DFT results

| Formula | Space group | System | Theory | Result | measured |
|---|---|---|---|---|---|
| F | Cmce | at 8 GPa | HSE06+D3 | a-axis lattice constant 4.493 Å; lattice parameter b 3.038 Å; c 6.213 Å; theoretical density 2.977 g/cm³; average nearest-neighbor distance ⟨dNN⟩ 1.385 Å; shortest bond length from F to its first coordination sphere 1.385 Å | F2 (solid) at ambient pressure: density 1.9 g/cm³ |
| In3Ga2P2As3 | Imm2 | -1.2% biaxial strain in the (010) plane | HSE | a-axis lattice constant 4.072 Å; lattice parameter b 4.177 Å; c 29.02 Å; theoretical density 5.186 g/cm³; average nearest-neighbor distance ⟨dNN⟩ 2.495 Å; shortest bond length from P to its first coordination sphere 2.405 Å | - |
| Ge3As2Sb | C2/m, No. 12 | +3% biaxial strain in the (001) plane | HSE06+D3 | a-axis lattice constant 16.83 Å; lattice parameter b 4.004 Å; c 9.945 Å; theoretical density 5.033 g/cm³; average nearest-neighbor distance ⟨dNN⟩ 2.484 Å; shortest bond length from Ge to its first coordination sphere 2.436 Å | - |
| VW3O8 | Immm, No. 71 | -1.2% uniaxial strain along [001] | r²SCAN | a-axis lattice constant 5.688 Å; lattice parameter b 6.809 Å; c 6.774 Å; theoretical density 9.247 g/cm³; average nearest-neighbor distance ⟨dNN⟩ 1.952 Å; shortest bond length from W to its first coordination sphere 1.961 Å | - |
| Na2BePbP2 | P3m1 | -2% biaxial strain in the (0001) plane | HSE | a-axis lattice constant 3.727 Å; c 10.56 Å; theoretical density 4.239 g/cm³; average nearest-neighbor distance ⟨dNN⟩ 2.568 Å; shortest bond length from Pb to its first coordination sphere 2.597 Å; longest Pb–neighbour distance in the first coordination sphere 2.597 Å | - |
| HgZn3S2Se2 | R3m, No. 160 | +1% biaxial strain in the (0001) plane | HSE | a-axis lattice constant 4.036 Å; c 39.52 Å; theoretical density 5.530 g/cm³; average nearest-neighbor distance ⟨dNN⟩ 2.420 Å; shortest bond length from S to its first coordination sphere 2.344 Å; longest S–neighbour distance in the first coordination sphere 2.432 Å | - |
| In5AlP5Sb | Pmm2 | +2% uniaxial strain along [100] | r²SCAN | a-axis lattice constant 4.282 Å; lattice parameter b 4.198 Å; c 17.60 Å; theoretical density 4.608 g/cm³; average nearest-neighbor distance ⟨dNN⟩ 2.549 Å; shortest bond length from Al to its first coordination sphere 2.425 Å | - |
| NbTe2 | P-6m2, No. 187 | -3% uniaxial strain along [1-100] | r²SCAN+D3(BJ) | a-axis lattice constant 3.614 Å; c 27.34 Å; theoretical density 7.339 g/cm³; average nearest-neighbor distance ⟨dNN⟩ 2.772 Å; shortest bond length from Te to its first coordination sphere 2.766 Å; longest Te–neighbour distance in the first coordination sphere 2.804 Å | unstrained NbTe2 (hexagonal): density 7.6 g/cm³ (298 K) |